At the PBEsol level, AuInO2 (space group R-3m) (remark: doubtful) shows a mean nearest-neighbour distance of 2.072 Å, a c lattice constant of 18.51 Å and a mean distance between the gold site and the 2 closest atoms of 2.036 Å. At the HSE06@PBE level, Zn2CaP2 (space group P-3m1) (uniaxial strain ε = -1% along [0001]) shows a theoretical minimum direct band gap of 1.831 eV. According to PET-OMat-S (machine-learned potential), MoW2O9 (space group P4/mmm) (remark: without LO-TO splitting) has a maximum zone-center phonon frequency (no LO-TO splitting) of 945 cm⁻¹. According to PBE, AlGaAs2 (space group P-4m2) (keeping the GaAlP2 lattice) (remark: without LO-TO splitting) has a maximum zone-center phonon frequency (no LO-TO splitting) of 408 cm⁻¹. At the PBEsol level, AlInO3 (space group R3m) (ε_biax = -1.5% in the (10-10) plane) shows a theoretical band gap of 2.10 eV. At the r2SCAN level, PbAu2 (space group Fd-3m) (+1.6% biaxial strain parallel to (001), zero out-of-plane strain) (remark: without LO-TO splitting) shows a maximum zone-center phonon frequency (no LO-TO splitting) of 159 cm⁻¹. According to PBEsol, HgMg3F8 (space group C2/m) has a volumetric mass density of 4.802 g/cm3, a mean nearest-neighbour distance of 2.013 Å, a unit-cell parameter a of 9.358 Å, a unit cell dimension b of 6.455 Å, a c lattice constant of 4.872 Å and an angle between the a and c axes of the conventional cell of 90.77 °. According to PET-MAD-S 1.6 (machine-learned potential), Sn2CGe (space group Cm) has a modulus of rigidity (Hill average) of 42.86 GPa, a VRH-averaged elastic modulus E of 109.0 GPa, a ν_VRH of 0.272, a Vickers hardness (empirical model) of 6.472 GPa, a polycrystalline P-wave velocity of 4.700 km s⁻¹ and a speed of sound (shear waves, polycrystal) of 2.631 km s⁻¹. At the r2SCAN level, a sheet of InS shows an electron affinity of 4.41 eV. According to PBE+D3, Ga3In2As5 (space group C2) (-3.6% [100] uniaxial strain, lateral dimensions fixed) has a strain-induced change in total energy of 10.67 meV/atom and an axial stress under uniaxial loading (tensile positive) of -3.932 GPa. At the r2SCAN level, AgPtRu2 (space group P3m1) (ε_biax = +1.5% in the (0001) plane) shows a density of states N(E) averaged over approximately EF ± 0.4 eV of 0.688 states/eV per atom and a ⟨σ∥⟩ (tension positive) of 6.819 GPa. At the LDA level, Sr2MgWO6 (space group I4/m) (+1% uniaxial strain along [001]) shows an average volume per atom of 12.0 A^3/atom. According to PET-OMat-S (machine-learned potential), Al2Na2SiAs (space group P4mm) (remark: without LO-TO splitting) has a maximum zone-center phonon frequency (no LO-TO splitting) of 327 cm⁻¹. At the PBEsol level, CrTiMoN3 (space group P3m1) (remark: doubtful) shows an average volume per atom of 9.1 A^3/atom. At the r2SCAN level, Nb2Hf3N5 (space group R-3m) (uniaxial strain ε = +0.5% along [1-100]) shows a c lattice constant of 38.79 Å, a volumetric mass density of 11.72 g/cm3, a mean nearest-neighbour distance of 2.229 Å, a minimum first-shell distance around Nb of 2.231 Å, a longest center-to-vertex distance in the Nb coordination polyhedron of 2.239 Å and a mean lateral strain ε_lat of -0.145 %. According to PBEsol, CuAu-ordered AlGaN2 (uniaxial strain ε = -2% along [001]) has a mean lateral strain ε_lat of 0.721 %. At the PBEsol level, NbTaB2 (space group Amm2) (+2.25% shear, axes [001] and [100]) shows a density of states N(E) averaged over approximately EF ± 0.2 eV of 0.222 states/eV per atom, a mean carrier speed at the Fermi energy of 6.080 10⁵ m/s, a strain-induced change in total energy of 3.704 meV/atom and a σ_shear of 4.737 GPa. At the PBEsol level, AlGaYN3 (space group P3m1) (keeping the InGaAlN3 lattice) (remark: without LO-TO splitting) shows a maximum zone-center phonon frequency (no LO-TO splitting) of 809 cm⁻¹. According to PBEsol, NiTiTe4 (space group P2/m) has an E_form of -0.38 eV atom⁻¹. At the SevenNet-0 (machine-learned potential) level, MgZnAl4O8 (space group F-43m) shows a polycrystalline P-wave velocity of 8.693 km s⁻¹, a speed of sound (shear waves, polycrystal) of 4.734 km s⁻¹ and a Debye temperature from elastic wave velocities of 736.0 K. According to PBE, NbGaCs4Br12 (space group R-3m) has an average volume per atom of 39.3 A^3/atom. According to PBEsol, NbLuO4 (space group P-4m2) has a wavenumber of the lowest-lying optical phonon at the Brillouin zone centre (negative if imaginary) of -171.8 cm⁻¹, an average electronic part of the relative permittivity of 6.591, a static refractive index n(0) averaged over directions of 2.567 and a birefringence Δn (ne − no) of -0.403. At the PBEsol level, In2AsSb (space group P-4m2) shows a unit-cell parameter a of 4.458 Å, a c lattice constant of 6.300 Å, a volumetric mass density of 5.654 g/cm3 and a mean nearest-neighbour distance of 2.700 Å. According to r2SCAN, NiCoO2 (space group P2/m) has a theoretical band gap of 0.96 eV. According to SevenNet-l3i5 (machine-learned potential), In4SbBi3 (space group Amm2) (uniaxial strain ε = -1.6% along [010]) has a strain-induced change in total energy of 0.350 meV/atom and an axial stress under uniaxial loading (tensile positive) of -0.226 GPa. At the optB88-vdW level, an atomically thin sheet of BiSb3Te6 shows an electron affinity of 4.52 eV. According to PBE, HfMoWTiO8 (space group Pmmm) has a longest center-to-vertex distance in the Mo coordination polyhedron of 2.069 Å. According to PBE, MnFe2 (space group I4/mmm) (uniaxial strain ε = -4.5% along [110]) (remark: doubtful) has a total magnetic moment per atom of 0.71 μ_B/atom. According to MACE-MPA-0 (machine-learned potential), Pb2SSe (space group P4/mmm) (uniaxial strain ε = -1% along [001]) has a wavenumber of the lowest-lying optical phonon at the Brillouin zone centre (negative if imaginary) of -48.61 cm⁻¹. According to r2SCAN, Cs2Pb2ClBr5 (space group Fmm2) has a hole effective mass (harmonic mean over directions) of 0.247 m_e. According to LAK, TiHfN2 (space group P4/mmm) (ε_biax = +2% in the (001) plane) (remark: doubtful) has a strain-induced change in total energy of 15.77 meV/atom. At the PBE level, dolomite-type MgB2SnO6 shows a static k value of 8.8.